## Al3Co4Ta(100) surface (I4/mmm), 8.2 Å film
EAM (force field) results
γ_surf: 1.4 J/m²

## Pt2Mo(110) surface (Immm), 13.5 Å film
r²SCAN results
γ_surf: 2.1 J/m²

## K2NaI3 (Immm), (100) surface, 9.5 Å film
HSE results
γ_surf: 0.2 J/m²

## AuSrP(100) surface (I4_1md), 4.3 Å film
SG4 results
remark: doubtful: it includes the strain energy of another functional's geometry
γ_surf: 0.9 J/m²

## AlSb(010) surface (Cm), 9.6 Å film
HSE results
remark: doubtful: it includes the strain energy of another functional's geometry
γ_surf: 0.2 J/m²

## KHO(010) surface (P2_1/c), 5.9 Å film
optB88-vdW results
remark: doubtful: it includes the strain energy of another functional's geometry
γ_surf: 0.5 J/m²

## PdPt2Ca4(10-11) surface (R-3m), 8.3 Å film
MS1 results
γ_surf: 0.9 J/m²

## Pd2BaGe(10-10) surface (R-3m), 12.6 Å film
PET-OMAD-S (machine-learned potential) results
γ_surf: 1.0 J/m²